| compound | space group | system | theory | remark | result |
|---|---|---|---|---|---|
| Zr2CoGa (010) surface | P21/m, No. 11 | 5.6 Å thick layer | vdW-DF3-opt2 | - | near-Fermi-level density of states (DOS, window half-width ≈ 0.2 eV) 1.075 states/eV per atom |
| Cu2VS4 | P-42m, No. 111 | ultrathin sheet, layer number N = 1 | DFT (r2SCAN) | - | near-Fermi-level density of states (DOS, window half-width ≈ 0.2 eV) 0.952 states/eV per atom |
| YCr2O6 | P-31m, No. 162 | - | DFT (PBEsol) | - | near-Fermi-level density of states (DOS, window half-width ≈ 0.2 eV) 0.361 states/eV per atom; spin polarisation in the vicinity of the Fermi level 100 %; largest single-site spin moment (m_max) 1.400 Bohr magnetons |
| SrCa2Mg2Ga2 (11-20) surface | R-3m, No. 166 | 7.3 Å thick layer | BEEF-vdW | - | near-Fermi-level density of states (DOS, window half-width ≈ 0.2 eV) 0.943 states/eV per atom |
| LuAlSi (110) surface | Cmcm, No. 63 | 14.7 Å thick layer | hybrid DFT (HSE06) | - | near-Fermi-level density of states (DOS, window half-width ≈ 0.2 eV) 0.332 states/eV per atom |
| MgCu5 | R32 | (10-10) surface, 6.5 Å film | DFT (r2SCAN) | - | near-Fermi-level density of states (DOS, window half-width ≈ 0.2 eV) 0.362 states/eV per atom |
| Fe3Sn | - | (10-10) film, about 9 Å thick, with Ga for the outermost Sn | hybrid DFT (HSE06) | - | near-Fermi-level density of states (DOS, window half-width ≈ 0.2 eV) 0.247 states/eV per atom; spin polarisation in the vicinity of the Fermi level -6.86 %; largest single-site spin moment (m_max) 3.084 Bohr magnetons |
| VWSn (110) surface | I4/mmm, No. 139 | 6.7 Å thick layer | HISS | - | near-Fermi-level density of states (DOS, window half-width ≈ 0.2 eV) 0.347 states/eV per atom; spin polarisation in the vicinity of the Fermi level -10.89 %; largest single-site spin moment (m_max) 2.252 Bohr magnetons |
| ZrPdIn2 | P4/mmm | (110) surface, 4.5 Å film | DFT (PBEsol) | - | near-Fermi-level density of states (DOS, window half-width ≈ 0.2 eV) 1.035 states/eV per atom |
| Ru2PtCuAl2 | Cmmm, No. 65 | - | DFT (r2SCAN) | - | near-Fermi-level density of states (DOS, window half-width ≈ 0.2 eV) 0.781 states/eV per atom |
| LaNi2BiSb | P4/nmm, No. 129 | - | DFT (PBEsol) | - | near-Fermi-level density of states (DOS, window half-width ≈ 0.2 eV) 0.480 states/eV per atom |
| Ta3MoGa2C2 (11-20) surface | P3m1, No. 156 | 4.6 Å thick layer | DFT (PBEsol) | - | near-Fermi-level density of states (DOS, window half-width ≈ 0.2 eV) 0.582 states/eV per atom |
| Ca2N2S | C2/c, No. 15 | - | TM | - | near-Fermi-level density of states (DOS, window half-width ≈ 0.2 eV) 0.491 states/eV per atom |
| Mo2AlC (11-20) surface | R3m, No. 160 | 4.5 Å thick layer | r2SCAN+SOC | - | near-Fermi-level density of states (DOS, window half-width ≈ 0.2 eV) 0.662 states/eV per atom |
| CoSe | R-3m | - | r2SCAN+rVV10 | - | near-Fermi-level density of states (DOS, window half-width ≈ 0.2 eV) 0.909 states/eV per atom; average electron speed at the Fermi level 3.214 10⁵ m/s |
| In3Se2S2 (110) surface | C2/m, No. 12 | 11.1 Å thick layer | DFT (r2SCAN) | - | near-Fermi-level density of states (DOS, window half-width ≈ 0.2 eV) 0.247 states/eV per atom |
| Mo2Zn | - | (10-10) film, about 12 Å thick ({211} on the underlying cubic axes), with Nb for the outermost Mo | MGGAC | - | near-Fermi-level density of states (DOS, window half-width ≈ 0.2 eV) 0.557 states/eV per atom; spin polarisation in the vicinity of the Fermi level 23.28 %; largest single-site spin moment (m_max) 0.264 Bohr magnetons |
| In4GaTe4Se (100) surface | Imm2, No. 44 | 8.5 Å thick layer | BEEF-vdW | - | near-Fermi-level density of states (DOS, window half-width ≈ 0.2 eV) 0.445 states/eV per atom |
| Au4CuGa | - | thin (010)-oriented layer, ~11 Å thick ({001} of the parent tetragonal lattice), outermost Au replaced by Pd | DFT (r2SCAN) | doubtful | near-Fermi-level density of states (DOS, window half-width ≈ 0.2 eV) 0.470 states/eV per atom |
| UPtIn (10-10) surface | P-62m, No. 189 | 6.3 Å thick layer | DFT (PBEsol) | - | near-Fermi-level density of states (DOS, window half-width ≈ 0.2 eV) 2.817 states/eV per atom; spin polarisation in the vicinity of the Fermi level 68.75 %; largest single-site spin moment (m_max) 2.370 Bohr magnetons |
| Ta (001) surface | Im-3m, No. 229 | 11.5 Å thick layer | DFT (r2SCAN) | - | near-Fermi-level density of states (DOS, window half-width ≈ 0.2 eV) 0.918 states/eV per atom |
| Au9Sn | C2/m, No. 12 | - | GAM | - | near-Fermi-level density of states (DOS, window half-width ≈ 0.2 eV) 0.292 states/eV per atom |
| alpha-Po (311) surface | - | 11.9 Å thick layer | DFT (r2SCAN) | - | near-Fermi-level density of states (DOS, window half-width ≈ 0.2 eV) 0.475 states/eV per atom |
| CaLa2Pt2 (100) surface | P4/mbm, No. 127 | 11.9 Å thick layer | hybrid DFT (HSE06) | - | near-Fermi-level density of states (DOS, window half-width ≈ 0.2 eV) 0.729 states/eV per atom |
| HfCu2 | P6/mmm | (11-20) surface, 8.4 Å film | DFT (PBEsol) | doubtful | near-Fermi-level density of states (DOS, window half-width ≈ 0.2 eV) 0.813 states/eV per atom |
| PdAuSnBi | P3m1, No. 156 | - | BLYP | - | near-Fermi-level density of states (DOS, window half-width ≈ 0.2 eV) 0.415 states/eV per atom; average electron speed at the Fermi level 9.166 10⁵ m/s |
| Pd3AsSe | C2/m | (001) surface, 12.8 Å film | HSEsol | - | near-Fermi-level density of states (DOS, window half-width ≈ 0.2 eV) 0.399 states/eV per atom |
| Co3Ni2Si5 (110) surface | P4/mmm, No. 123 | 5.9 Å thick layer | DFT (PBEsol) | - | near-Fermi-level density of states (DOS, window half-width ≈ 0.2 eV) 0.486 states/eV per atom |
| Pd4Cu (110) surface | I4/mmm, No. 139 | 3.9 Å thick layer | BEEF-vdW | doubtful | near-Fermi-level density of states (DOS, window half-width ≈ 0.2 eV) 1.830 states/eV per atom |
| ScMoB2 (010) surface | Amm2, No. 38 | 4.9 Å thick layer | DFT (PBEsol) | - | near-Fermi-level density of states (DOS, window half-width ≈ 0.2 eV) 0.924 states/eV per atom |
| Rh2Co (10-10) surface | P-3m1, No. 164 | 9.1 Å thick layer | mBEEF | - | near-Fermi-level density of states (DOS, window half-width ≈ 0.2 eV) 1.226 states/eV per atom; spin polarisation in the vicinity of the Fermi level -19.47 %; largest single-site spin moment (m_max) 2.105 Bohr magnetons |
| CrB-type ScSi (100) surface | - | 5.9 Å thick layer | DFT (LDA) | - | near-Fermi-level density of states (DOS, window half-width ≈ 0.2 eV) 1.193 states/eV per atom |